DFT results

- Pt$_{2}$NiZn (I4/mmm): DFT-PBEsol formation energy per atom -0.30 eV atom⁻¹
- Ti$_{3}$Nb$_{2}$Al$_{2}$ (R-3m): r2SCAN+rVV10 (remark: doubtful: it includes the strain energy of another functional's geometry) formation energy per atom -0.26 eV atom⁻¹
- LiAgSO$_{4}$ (I-4): DFT-HSE06 formation energy per atom -1.53 eV atom⁻¹
- PtCoGe (P3m1): SevenNet-l3i5 (machine-learned potential) formation energy per atom -0.21 eV atom⁻¹
- SrNiCu$_{2}$ (R-3m): SCAN+rVV10 (remark: doubtful: it includes the strain energy of another functional's geometry) formation energy per atom -0.03 eV atom⁻¹
- HfSSe (Cm): r2SCAN+rVV10+SOC (remark: doubtful: it includes the strain energy of another functional's geometry) formation energy per atom -1.71 eV atom⁻¹
- Mg$_{5}$BeS$_{3}$Te$_{3}$ (Cm): DFT-PBEsol formation energy per atom -1.01 eV atom⁻¹
- FeNiRh$_{4}$S$_{8}$ (F-43m): optB88-vdW formation energy per atom -0.67 eV atom⁻¹
- Hf6NO (P-31c): MACE-MPA-0 (machine-learned potential) formation energy per atom -1.22 eV atom⁻¹
- BaNiGa$_{3}$ (I4mm): DFT-HSE06 (remark: doubtful: it includes the strain energy of another functional's geometry) formation energy per atom -0.38 eV atom⁻¹
- Co$_{3}$PtCu$_{5}$ (Fmm2): DFT-r2SCAN formation energy per atom 0.05 eV atom⁻¹
- LaAgSeTe (R-3m): r2SCAN+rVV10 formation energy per atom -1.37 eV atom⁻¹
- Ir$_{2}$Cu$_{3}$ (R-3m): DFT-HSE06 (remark: doubtful: it includes the strain energy of another functional's geometry) formation energy per atom 0.08 eV atom⁻¹
- Nb$_{3}$Se$_{2}$ (I4/mmm): TM (remark: doubtful: it includes the strain energy of another functional's geometry) formation energy per atom -0.69 eV atom⁻¹
- Ti4Ir4SiGe3 (Pm): SevenNet-l3i5 (machine-learned potential) formation energy per atom -0.81 eV atom⁻¹
- Y$_{2}$Cu$_{3}$AlGa (Cm): GAM formation energy per atom -0.25 eV atom⁻¹
- Ag$_{2}$Cu$_{3}$AuI$_{8}$ (C2): DFT-r2SCAN formation energy per atom -0.34 eV atom⁻¹
- KBaSb (P6$_{3}$/mmc): DFT-PBEsol formation energy per atom -0.82 eV atom⁻¹
- CoV$_{2}$S$_{4}$ (C2/m): DFT-HSE06 formation energy per atom -0.91 eV atom⁻¹
- Mg$_{6}$ZrSc$_{7}$ (Amm2): SOGGA11 formation energy per atom -0.04 eV atom⁻¹
- ScPdGa (P-62m): PET-OMat-S (machine-learned potential) formation energy per atom -0.87 eV atom⁻¹
- WMoIrAg (Pmm2): DFT-HSE06 (remark: doubtful: it includes the strain energy of another functional's geometry) formation energy per atom 0.24 eV atom⁻¹
- Ga$_{7}$As$_{5}$Sb$_{2}$ (R3m): DFT-r2SCAN formation energy per atom -0.36 eV atom⁻¹
- SrMgPt$_{2}$Sn (I-4m2): DFT (LDA) (remark: doubtful: it includes the strain energy of another functional's geometry) formation energy per atom -0.81 eV atom⁻¹